ordered In0.5Al0.5P (P-4m2), Mg_Al center, atoms exchanged with reservoirs of the pure elements by r2SCAN with HSE06 band edges (remark: not checked against measurements) → E_form (E_F at midgap) 0.30 eV, favored charge state for the Fermi level at the gap center -1 e
outward diffusion of O at the Co/Si-terminated CoSi2(110) surface, 1.2 O atoms/nm², from its most stable site 2.15 to 4.3 Å deep to that up to 2.15 Å deep by RPBE on rescaled rev-vdW-DF2 geometries (remark: not checked against measurements; not the effective barrier, as the route passes a lower minimum that would trap the atom) → E_TS − E_IS without zero-point energy 0.78 eV
Al8SbAs7 (F-43m), interstitial Li, an ordered alloy, in the growth that favours it most, with chemical potentials relative to the elements of -0.84 eV for Li by r2SCAN with HSE06 band edges + a hydrogenic model with r2SCAN's band mass (remark: a lower state may be missing; not checked against measurements) → defect formation energy at the valence band maximum (q = 0) 1.06 eV
HfB2 (P6/mmm), N_i center, in equilibrium with N2 at 1 bar, compound phases excluded by r2SCAN+rVV10 on rescaled r2SCAN geometries (remark: not checked against measurements) → base-10 logarithm of the solid solubility of nitrogen at 100 °C in atoms per matrix atom -53.3, base-10 logarithm of the solid solubility of nitrogen at 400 °C in atoms per matrix atom -31.5, base-10 logarithm of the solid solubility of nitrogen at 800 °C in atoms per matrix atom -21.3
ZnSnO3 glass, reaction Sn-O + NH3 → Sn-NH2 + H-O of one molecule with one Sn-O bond, at one 1.96 Å bond picked for a low transition state, with the attacked Sn bonded to 5 O, and the leaving O to 1 Sn and 2 Zn at angles of 110° and 112° to the bond, before the molecule comes by r2SCAN+rVV10 (remark: a learned potential made the glass) → attacked-Sn Bader charge 2.46 e, q_Bader(leaving O) -1.24 e
antipolar o-Hf0.5Zr0.5O2 (Pbca) with 6.25% Ba cation substitution compensated by 3.12% vacancies on the O sublattice, epitaxially strained to the (001) plane of the polar phase at 0% biaxial strain, in its own lowest-energy orientation, single Hf15Zr15Ba2O62 SQS by GGA-PBEsol (remark: not checked against measurements) → calculated bandgap (counting any defect levels) 3.86 eV
bare Ir(100) following sulfur adsorption, 10.2 × 10¹⁴ cm⁻² S added, reaction 1/2 S2(g) → S(surface), periodic surface cell, 1.18 nm² in area by r2SCAN+rVV10 (remark: this method missed its lab check) → average ΔE of reaction over the coverage range from zero to the present coverage -2.62 eV, mean reaction energy between 6.8 nm⁻² and this coverage -0.67 eV
Ga2O3 in the amorphous phase, O atom (of a hydroxyl; neighbours Ga at 1.88 Å (which has 4 O), Ga at 1.94 Å (5 O); H at 0.976 Å; 0.98 Å from the defect) at interstitial H (charge +1; as a hydroxyl; nearest metals Ga at 2.5 Å, Ga at 2.5 Å, Ga at 2.8 Å, Ga at 2.9 Å and Ga at 3.2 Å), 1 eV smearing, energy calibration from the experimental ZnO peak position by LAK with a full core hole on r2SCAN geometries (remark: such values missed their lab check; a learned potential made the glass; includes a lasting rearrangement of the glass) → leading-edge position of the O K-edge XAS at σ_abs = 0.25 Mb 534.33 eV, normalized first moment of the O K-edge XAS spectrum over 528–548 eV 539.62 eV, position of the 1st of 2 absorption peaks at the O K edge 536.2 eV, O K-edge absorption peak energy (2nd of 2 peaks) 538.4 eV
conversion of adsorbed CH3OH to adsorbed CH2OH plus adsorbed hydrogen on Ru(10-15) covered beforehand by 1.2 DMBD per nm², 1.69 nm² cell, dmbd: 2,3-dimethylbutadiene by rev-vdW-DF2 (remark: this method missed its lab check on clean surfaces' barriers; any barrier to entering the layer is left out) → transition-state energy relative to the gas-phase reactant -0.59 eV
SiI3CH3/C54-TiSi2(131) (Si/Ti-terminated, axis convention a < b < c) by optB88-vdW//rev-vdW-DF2 (remark: the same calculation in rev-vdW-DF2 missed its lab check; an adsorbate has partly split; some starts fell apart, so it may be short-lived) → adsorption energy (negative values indicate binding) -2.72 eV, formation energy relative to CH4(g), SiH4(g), HI(g) and H2(g) -4.73 eV
Ba,Mo co-doped antipolar orthorhombic Pbca HfO2 with 3.12% Ba and 3.12% Mo on the cation sites, stress-free, Hf30BaMoO64 SQS supercell, one configuration by GGA-PBEsol (remark: not checked against measurements) → minimum pseudocubic lattice parameter 5.012 Å, b_pc (a_pc ≤ b_pc ≤ c_pc) 5.068 Å, largest pseudocubic lattice parameter 5.232 Å
CdSe (P63mc), substitutional Li solute on the Cd site at the (0001) deformation fault (I2), charge state -1, relative to its bulk site on the lower-energy side of the polar fault by r2SCAN (VASP) (remark: not checked against measurements; uncertain by about 0.01 eV from the potential step across the fault) → segregation energy in a cubic-stacked layer 0.4 Å from the fault centre towards the cation face 0.021 eV, site energy at 3.1 Å from the fault center toward the anion face (cubic stacking) 0.044 eV, site energy at 4.0 Å from the fault center toward the cation face (hexagonal stacking) 0.003 eV, site energy at 11.1 Å from the fault center toward the cation face (hexagonal stacking) 0.001 eV
Al2O3 on Al0.25Ga0.75N(0001), Ga atom (bonded to 1 O at 1.88 Å, 2 N at 1.91 Å and 1 F at 1.92 Å; bonded to the added F; 0.8 Å into the Al0.25Ga0.75N from the interface at the Ga face (0001) of Al0.25Ga0.75N) at an N vacancy with added F (charge 0; 0.6 Å into the Al0.25Ga0.75N from the interface at the Ga face (0001) of Al0.25Ga0.75N) in a stack by HSE06 ΔSCF (remark: atoms' shifts narrowly missed their lab check; one small model of the interface; the glass has partly ordered) → ΔE_B(Ga 2p) relative to the same atom in the defect-free system 0.63 eV
non-crystalline Ga-Zn oxide of metal composition Ga:Zn = 2:1, O atom (bonded to 2 Ga and 1 Zn; 2.62 Å from the defect) at an O vacancy holding one H (charge +1; as H on metal; the missing O was bonded to 2 Ga and 1 Zn; nearest metals Ga at 1.6 Å, Zn at 2.4 Å, Ga at 2.4 Å, Ga at 3.1 Å and Ga at 3.1 Å) by LAK on r2SCAN geometries (remark: such values missed their lab check; a learned potential made the glass) → oxygen-17 quadrupolar coupling C_Q 5.25 MHz
Ge (Fd-3m), Bi substituting for Ge at an undissociated screw dislocation, Burgers vector 1/2⟨110⟩, line along ⟨110⟩, core structure: glide set, reconstructed with a double period, one defect per 16.1 Å of line by dielectric-dependent r2SCAN hybrid on r2SCAN geometries (remark: the same calculation in r2SCAN missed its lab check in Si; the clean core has a lower form, which was corrected for; an electronic state is unsure) → E_b to the dislocation, attraction positive, E_F − E_VBM = 48% of E_g, q = 0 at the core and +1 in the bulk 0.41 eV
ZnO (P63mc), As on O's site at the perfect basal screw dislocation, Burgers vector 1/3⟨11-20⟩, line along ⟨11-20⟩, core structure: shuffle set, in the middle of a six-membered ring, one defect per 12.9 Å of line by HSE06 on r2SCAN geometries (remark: not checked against measurements) → equilibrium charge state q at the dislocation core for E_F = E_VBM + E_g/2 3 e, most stable charge state in the bulk with the Fermi level at mid-gap 1 e, (+3/+1) transition level above the bulk valence band maximum for the defect at the dislocation core 1.60 eV, (+1/-1) transition level above the bulk valence band maximum for the defect at the dislocation core 2.23 eV, bulk defect level (+3/+1) above E_v 1.25 eV, bulk defect level (+1/0) above E_v 1.32 eV
substitutional N on an O site near the amorphous Al2O3/amorphous InGa3Zn2O8 interface, interface 1, depth 6.3 Å into a-InGa3Zn2O8, CN(Ga) = 1, CN(In) = 2, CN(Zn) = 1 by TASK (remark: one site in one model; a metastable level in HSE06; includes a wider rearrangement of the stack; a lower state of another sort isn't counted; not converged with the cell's size; an unsure charge correction; the same calculation in HSE06 missed its lab check) → defect level (+5/+4) above E_V of a-InGa3Zn2O8 1.12 eV, defect level (+4/+3) above E_V of a-InGa3Zn2O8 1.58 eV
CH3CCH on the θ-CuAl2(101) surface terminated by Al and Cu by optB88-vdW//rev-vdW-DF2 (remark: the same calculation in rev-vdW-DF2 missed its lab check on binding energies) → ΔG of adsorption at 200 °C and a pressure of 10 Pa, harmonic adsorbate model -0.65 eV, ΔG of adsorption at 300 °C and a pressure of 10 Pa, harmonic adsorbate model -0.39 eV, ΔG of adsorption at 400 °C and a pressure of 10 Pa, harmonic adsorbate model -0.12 eV
periodic stack of TiO2 and HfO2 (100) layers sharing one rutile lattice, 7/1 cation-layer period, stress-free, P2/m symmetry, axes of the parent rutile cell by PBEsol on r2SCAN+rVV10 geometries (remark: not checked against measurements; the rutile cell can't hold a distortion that may lower it) → average Born effective charge of Ti along the a axis 6.05 e, average Ti Born charge Z* parallel to b 6.29 e, average Born effective charge of Ti along the c axis 7.64 e, average Born effective charge of Hf along the a axis 7.32 e, average Hf Born charge Z* parallel to b 5.92 e, average Born effective charge of Hf along the c axis 6.10 e
OsAl (Pm-3m), Sc migration by the vacancy mechanism, starting from Sc on Os's site and a vacancy of Os, whose lowest pair has Sc moved to Al's site by RPBE on r2SCAN geometries (remark: not checked against measurements; an upper bound; activation energies built on it missed their lab check) → barrier to long-range 3D migration 2.68 eV, peak energy of the highest impurity–vacancy exchange step, measured from the most strongly bound impurity–vacancy pair 1.53 eV
H interstitial in amorphous In-Sn-O (In:Sn = 5:1), E_F at CBM, ½H2 as reference state, 155-atom structure no. 6 by HSE (remark: a learned potential made the glass; not checked against measurements; includes a lasting rearrangement of the glass) → formation energy E_f at the most favorable site for OH with two neighboring trapped electrons at charge -1 0.94 eV
missing indium atom near the interface of In0.5Ga0.5As coherently grown on InP(001), in In0.5Ga0.5As, 5.1 Å from interface 1, bonded to 4 As atoms by HSE (remark: one site in one model; a metastable level; this method missed its lab check) → E_t − E_v (-1/-2), In0.5Ga0.5As 0.34 eV, (-1/-2) charge transition level below the CBM of In0.5Ga0.5As 0.17 eV, E_t − E_v (-1/-2), InP 0.81 eV, (-1/-2) charge transition level below the CBM of InP 0.52 eV
AlN, Mg_Al–Be_Al complex, charge -1, spin 1/2, about Cs symmetry, nucleus: Al with 4 N at 1.87 to 1.92 Å, 2.79 Å from the atom with the most spin by PBEsol on HSE06 geometries → N↑ − N↓ in the atom's Voronoi cell -0.003 electrons
ordered Mg0.125Zn0.875Se (F-43m), As_Se center, ordered-alloy host, Wyckoff position 16e, coordinated by 4 Zn atoms (mean bond length 2.47 Å) by G₀W₀@r2SCAN + r2SCAN relaxation energies (remark: the host's gap may be too narrow; not converged with the cell's size; not checked against measurements) → (0/+) donor level above the valence band 0.50 eV, (−/0) acceptor level above the valence band 0.80 eV
non-crystalline In-Zn oxide of metal composition In:Zn = 1:5, O atom (bonded to 4 Zn; 2.91 Å from the defect) at interstitial H (charge +1; as a hydroxyl; nearest metals Zn at 2.3 Å, Zn at 2.3 Å, Zn at 2.6 Å, Zn at 2.6 Å and Zn at 2.7 Å) by r²SCAN (remark: such values missed their lab check; a learned potential made the glass) → oxygen-17 quadrupolar coupling C_Q -2.75 MHz, quadrupolar asymmetry 0.42
AlN (P63mc) with Si on 1.39% of the Al sites (6.7×10²⁰ cm⁻³), periodic array of neutral dopants, at the undoped r2SCAN lattice, site symmetry m, no spin-orbit coupling by r²SCAN (remark: not checked against measurements; another form is close in energy, and other methods may prefer it) → calculated average majority-spin in-gap impurity band energy relative to the VBM 4.14 eV, calculated lower edge of the spin-up (majority) impurity band in the bandgap relative to E_V 4.04 eV, calculated energy above E_v of the top of the majority-spin impurity band in the band gap 4.18 eV, occupation of the spin-up (majority) impurity band in the bandgap 100 %, degree of localisation on Si of the majority-spin impurity band in the gap 19 %, contribution of the atoms neighboring Si to the majority-spin in-gap impurity band 30 %
hydroxylated anatase TiO2 (001) facet with 4.7 singly coordinated OH groups per nm², O atom (bonded to O and 3 Ti of the surface) of adsorbed atomic O, adsorbate coverage of 0.78 per nm² by r2SCAN+rVV10 (remark: the real surface's full reconstruction is left out; a bond of the surface opens) → bond distance r(O–O) to the surface 1.47 Å, min. O-Ti bond length (to surface) 2.04 Å, longest O–Ti(surf) bond length 2.13 Å, perpendicular height above the outermost heavy atom of the adsorbate-free substrate -1.9 Å
the gas-phase dissociative ionization e⁻ + Si(GeH3)(NMe2)3 → Si(GeH3)(NMe2)2⁺ + NMe2 + 2 e⁻ by PBE0-D3(BJ)//ωB97X-D3(BJ) (remark: not checked against measurements) → 0 K thermochemical threshold energy 9.15 eV
SnSSe-on-SnSe2 bilayer, AbC CbA stacked, with the SnSSe layer ordered S-Sn-Se upward, site letters run upward, cations lowercase and anions uppercase, layers constrained to equal in-plane lattice constants by optB86b-vdW (remark: not checked against measurements) → out-of-plane potential difference (top minus bottom, in vacuum) 349.3 mV
HfC (Fm-3m), F_i center, F on the C site with the host atom pushed off it, p(HF) = p(H2) = 1 bar, assuming no compound formation by RPBE on rescaled r2SCAN geometries (remark: not checked against measurements) → base-10 logarithm of the solid solubility of fluorine at 100 °C in atoms per matrix atom -47.3, base-10 logarithm of the solid solubility of fluorine at 400 °C in atoms per matrix atom -27.7, base-10 logarithm of the solid solubility of fluorine at 800 °C in atoms per matrix atom -18.6
4H-SiC (P63mc), Cl on C's site next to Ga on Si's site, 4H polytype, charge +1, spin 1/2, on the hexagonal site of C and the hexagonal site of Si, about Cs symmetry, nucleus: Si with 4 C at 1.89 to 1.91 Å and 1 Si at 2.63 Å, 2.63 Å from the atom with the most spin by r2SCAN on HSE06 geometries → N↑ − N↓ in the atom's Voronoi cell 0.050 electrons
vacant O site near the junction of SiO2 with the (001) surface of Si, d_int = 1.1 Å (in a-SiO2, from interface #1) by TASK (remark: one site in one model; a metastable level in HSE06; the same calculation in HSE06 missed its lab check) → +2/+1 trap level above the silicon valence band edge 0.09 eV